Computed values

Formula, Case, Theory, Remark, (+1/0) charge transition level above the Si VBM [eV], (0/-1) charge transition level above the Si VBM [eV]
regular Si-Si bond with added F near the interface of SiO2 on Si(001), "d_int = 0.2 Å (in a-SiO₂, from interface #2)", r²SCAN, one site in one model; a metastable level in HSE06; the passivant doesn't stay bonded at the defect; the same calculation in HSE06 missed its lab check, 0.40, 0.25